Simulation summary

Formula	Case	Functional	Remark	In 1s binding energy shift in the initial-state approximation, relative to the In mean in the pristine film [eV]	Defect-induced initial-state shift in the In 1s binding energy of the same atom [eV]
amorphous In-Ga-Zn oxide (In:Ga:Zn = 10:1:1)	In atom (bonded to 6 O; to 5 O without the defect; 3.76 Å from the defect) at an O vacancy (charge +2; the missing O was bonded to 2 In and 2 Zn; nearest metals Zn at 2.2 Å, In at 2.3 Å, In at 2.5 Å, Zn at 2.5 Å and In at 3.4 Å)	r²SCAN	not checked against measurements; a learned potential made the glass; without the cell's charged background, about 0.2 eV higher per unit of positive charge; with the core hole its sign may differ	0.36	-0.03
amorphous indium gallium zinc oxide with an atomic ratio of In:Ga:Zn = 3:2:1	In atom (bonded to 5 O; 3.73 Å from the defect) at an O vacancy holding one H (charge -1; as H on metal; the missing O was bonded to 2 In, 1 Ga and 1 Zn; nearest metals Zn at 1.8 Å, Ga at 2.0 Å, In at 2.2 Å, In at 2.6 Å and In at 3.3 Å)	r²SCAN	not checked against measurements; a learned potential made the glass; it may ionize in a larger cell; metals trap two of the electrons, and in HSE06 such forms are almost never as stable as charge +1; includes a lasting rearrangement of the glass; without the cell's charged background, about 0.2 eV higher per unit of positive charge; with the core hole its sign may differ	0.11	0.09
amorphous oxide of In and Zn in the atomic ratio 2:1	In atom (bonded to 5 O; 3.53 Å from the defect) at an O vacancy holding one H (charge -1; as H on metal; the missing O was bonded to 3 In and 1 Zn; nearest metals In at 1.8 Å, In at 2.3 Å, Zn at 2.7 Å, In at 3.7 Å and In at 3.8 Å)	r²SCAN	not checked against measurements; a learned potential made the glass; it may ionize in a larger cell; metals trap two of the electrons, and in HSE06 such forms are almost never as stable as charge +1; without the cell's charged background, about 0.2 eV higher per unit of positive charge; with the core hole its sign may differ	-0.54	-0.33
a-InGaZnO<sub>4</sub> (cooling rate 3 K/ps)	In atom (bonded to 6 O; to 5 O without the defect; 3.89 Å from the defect) at an O vacancy with one H 2.2 Å away (charge -1; as H on metal; the missing O was bonded to 1 In, 1 Ga and 2 Zn; the metals nearest to the vacant site are Ga at 1.7 Å, Zn at 1.8 Å, Zn at 2.3 Å, In at 2.4 Å and Zn at 2.9 Å)	r²SCAN	not checked against measurements; a learned potential made the glass; metals trap two of the electrons, and in HSE06 such forms are almost never as stable as charge +1; without the cell's charged background, about 0.2 eV higher per unit of positive charge; with the core hole its sign may differ	0.41	-0.18
amorphous oxide of In and Zn in the atomic ratio 5:1	In atom (bonded to 5 O; 3.66 Å from the defect) at an O vacancy with one H 3.7 Å away (charge -1; as H on metal; the missing O was bonded to 3 In; the metals nearest to the vacant site are In at 1.9 Å, In at 2.0 Å, In at 2.4 Å, In at 2.7 Å and Zn at 4.0 Å)	r²SCAN	not checked against measurements; a learned potential made the glass; the structure isn't a minimum in HSE06; it may ionize in a larger cell; metals trap two of the electrons, and in HSE06 such forms are almost never as stable as charge +1; without the cell's charged background, about 0.2 eV higher per unit of positive charge; with the core hole its sign may differ	-0.33	-0.02
amorphous oxide of In and Ga in the atomic ratio 1:1	In atom (bonded to 5 O and 1 H; to 5 O without the defect; 2.29 Å from the defect) at interstitial H (charge -1; as H on metal; nearest metals Ga at 1.5 Å, In at 2.3 Å, Ga at 3.2 Å, In at 3.3 Å and Ga at 3.3 Å)	r²SCAN	not checked against measurements; a learned potential made the glass; usually not the lowest form at this charge; without the cell's charged background, about 0.2 eV higher per unit of positive charge; with the core hole its sign may differ	0.37	-0.14
amorphous indium gallium zinc oxide with an atomic ratio of In:Ga:Zn = 4:1:1	In atom (bonded to 6 O; 3.80 Å from the defect) at an O vacancy (charge 0; the missing O was bonded to 4 In; nearest metals In at 1.8 Å, In at 2.0 Å, In at 2.4 Å, In at 2.7 Å and In at 3.6 Å)	r²SCAN	not checked against measurements; a learned potential made the glass; it may ionize in a larger cell; with the core hole its sign may differ	-0.42	0.16
amorphous indium gallium zinc oxide with an atomic ratio of In:Ga:Zn = 3:1:1	In atom (bonded to 6 O; 3.92 Å from the defect) at interstitial H (charge +1; as a hydroxyl; nearest metals Zn at 2.3 Å, In at 2.6 Å, In at 2.6 Å, In at 2.6 Å and In at 3.0 Å)	r²SCAN	not checked against measurements; a learned potential made the glass; the structure isn't a minimum in HSE06; includes a lasting rearrangement of the glass; without the cell's charged background, about 0.2 eV higher per unit of positive charge; with the core hole its sign may differ	0.47	0.15
amorphous oxide of In and Ga in the atomic ratio 2:1	In atom (with a share of the trapped electrons; neighbours O at 2.14, 2.20, 2.20 and 2.25 Å; nearest metal In at 3.13 Å; 1.84 Å from the defect) at an O vacancy (charge 0; the missing O was bonded to 4 In; nearest metals In at 1.8 Å, In at 1.9 Å, In at 2.4 Å, In at 2.5 Å and Ga at 3.5 Å)	r²SCAN	not checked against measurements; a learned potential made the glass; with the core hole its sign may differ	0.21	0.18
amorphous indium gallium zinc oxide with an atomic ratio of In:Ga:Zn = 1:3:6	In atom (bonded to 5 O; 3.23 Å from the defect) at interstitial H (charge -1; as H on metal; nearest metals Zn at 1.6 Å, Zn at 1.8 Å, Ga at 2.5 Å, Zn at 3.1 Å and In at 3.2 Å)	r²SCAN	not checked against measurements; a learned potential made the glass; usually not the lowest form at this charge; without the cell's charged background, about 0.2 eV higher per unit of positive charge; with the core hole its sign may differ	0.27	-0.01
amorphous oxide of In and Ga in the atomic ratio 3:1	In atom (bonded to 6 O; 3.98 Å from the defect) at interstitial H (charge -1; as H on metal; nearest metals In at 1.8 Å, In at 2.1 Å, In at 2.8 Å, In at 2.9 Å and In at 3.5 Å)	r²SCAN	not checked against measurements; a learned potential made the glass; usually not the lowest form at this charge; without the cell's charged background, about 0.2 eV higher per unit of positive charge; with the core hole its sign may differ	0.56	0.07
amorphous In-Zn oxide (In:Zn = 1:5)	In atom (bonded to 5 O; 3.58 Å from the defect) at interstitial H (charge +1; as a hydroxyl; nearest metals Zn at 2.2 Å, Zn at 2.3 Å, Zn at 2.4 Å, Zn at 2.5 Å and Zn at 2.6 Å)	r²SCAN	not checked against measurements; a learned potential made the glass; without the cell's charged background, about 0.2 eV higher per unit of positive charge; with the core hole its sign may differ	0.07	-0.08
am-In<sub>2</sub>O<sub>3</sub>	In atom (bonded to 6 O; 3.94 Å from the defect) at an O vacancy (charge +2; the missing O was bonded to 3 In; nearest metals In at 2.2 Å, In at 2.4 Å, In at 2.6 Å, In at 3.0 Å and In at 3.4 Å)	r²SCAN	not checked against measurements; a learned potential made the glass; without the cell's charged background, about 0.2 eV higher per unit of positive charge; with the core hole its sign may differ	0.15	-0.09
amorphous indium gallium zinc oxide with an atomic ratio of In:Ga:Zn = 1:3:2	In atom (bonded to 5 O; to 6 O without the defect; 3.11 Å from the defect) at interstitial H (charge +1; as a hydroxyl; nearest metals Ga at 2.4 Å, Ga at 2.5 Å, Ga at 2.5 Å, Zn at 2.6 Å and In at 3.1 Å)	r²SCAN	not checked against measurements; a learned potential made the glass; without the cell's charged background, about 0.2 eV higher per unit of positive charge; with the core hole its sign may differ	0.45	0.41
amorphous indium gallium zinc oxide with an atomic ratio of In:Ga:Zn = 2:3:1	In atom (bonded to 5 O; 4.00 Å from the defect) at an O vacancy (charge 0; the missing O was bonded to 2 In, 1 Ga and 1 Zn; nearest metals In at 1.9 Å, Ga at 2.2 Å, Zn at 2.4 Å, In at 2.8 Å and Ga at 3.5 Å)	r²SCAN	not checked against measurements; a learned potential made the glass; with the core hole its sign may differ	-0.20	-0.01
amorphous indium gallium zinc oxide with an atomic ratio of In:Ga:Zn = 3:1:2	In atom (bonded to 5 O; 3.97 Å from the defect) at an O vacancy holding two H (charge 0; as two H on metals; the missing O was bonded to 4 In; nearest metals In at 2.1 Å, In at 2.2 Å, In at 2.5 Å, In at 2.5 Å and Ga at 3.6 Å)	r²SCAN	not checked against measurements; a learned potential made the glass; with the core hole its sign may differ	0.53	0.13
amorphous In-Zn oxide (In:Zn = 1:2)	In atom (bonded to 7 O; to 6 O without the defect; 3.10 Å from the defect) at an O vacancy holding two H (charge +2; as one H on metal and a hydroxyl; the missing O was bonded to 1 In and 3 Zn; nearest metals Zn at 1.9 Å, Zn at 2.0 Å, In at 2.2 Å, Zn at 2.2 Å and Zn at 2.8 Å)	r²SCAN	not checked against measurements; a learned potential made the glass; without the cell's charged background, about 0.2 eV higher per unit of positive charge; with the core hole its sign may differ	-0.06	0.20
amorphous In-Zn oxide (In:Zn = 1:3)	In atom (neighbours O at 2.08, 2.10, 2.17 and 2.27 Å; H at 1.81 Å; nearest metal Zn at 3.22 Å; 1.81 Å from the defect) at an O vacancy holding two H (charge +2; as one H on metal and a hydroxyl; the missing O was bonded to 1 In and 3 Zn; nearest metals In at 1.9 Å, Zn at 2.2 Å, Zn at 2.2 Å, Zn at 2.3 Å and In at 3.3 Å)	r²SCAN	not checked against measurements; a learned potential made the glass; without the cell's charged background, about 0.2 eV higher per unit of positive charge; with the core hole its sign may differ	0.46	0.99
amorphous oxide of In and Ga in the atomic ratio 1:2	In atom (bonded to 5 O; 3.08 Å from the defect) at an O vacancy holding one H (charge -1; as H on metal; the missing O was bonded to 3 Ga; nearest metals Ga at 1.6 Å, Ga at 2.1 Å, Ga at 2.9 Å, In at 3.1 Å and In at 3.4 Å)	r²SCAN	not checked against measurements; a learned potential made the glass; metals trap two of the electrons, and in HSE06 such forms are almost never as stable as charge +1; includes a lasting rearrangement of the glass; without the cell's charged background, about 0.2 eV higher per unit of positive charge; with the core hole its sign may differ	-0.01	0.04
amorphous indium gallium zinc oxide with an atomic ratio of In:Ga:Zn = 1:4:1	In atom (bonded to 6 O; 3.24 Å from the defect) at an O vacancy (charge +2; the missing O was bonded to 1 In and 2 Ga; nearest metals In at 1.8 Å, Ga at 2.2 Å, Ga at 2.5 Å, In at 3.2 Å and Ga at 3.5 Å)	r²SCAN	not checked against measurements; a learned potential made the glass; includes a lasting rearrangement of the glass; without the cell's charged background, about 0.2 eV higher per unit of positive charge; with the core hole its sign may differ	-0.01	0.20